Calculated properties

Formula; Symmetry; Case; Theory; Remark; Result
SiC; P63mc; recoiling Si atom, 4H polytype, on one of the polytype's inequivalent sites, bonded to 4 C, 192-atom cell at 0 K, kicked along [-0.2 -0.8 1 0.35], 54° from pointing at a bonded neighbour, on a line that passes 0.7 Å from the Si atom 4.3 Å ahead, one trajectory after a recoil of 67.5 eV; r2SCAN molecular dynamics; -; "time of the highest potential energy 63.4 fs; distance of the struck atom from its site (at the highest potential energy) 3.50 Å; closest C-C approach in the cell 1.27 Å; closest C-Si approach in the cell 1.29 Å; closest Si-Si approach in the cell 1.41 Å"
bare Mo(110); -; "reaction GaCl3 → GaCl2* + Cl* at a full inhibitor layer of aniline (bound by aniline → C6H6N* + ½ H2; 2.6 per nm²), less one molecule per cell,, 1.54 nm² cell, gas at 10 Pa"; transition-state theory on optB88-vdW//r2SCAN+rVV10; "not checked against measurements; from a constrained structure, not a true saddle; the top may be a constrained point on the way into the layer; with estimated vibrations"; log10 of the rate constant of the reaction from the adsorbed state in s⁻¹ (250 °C) -0.8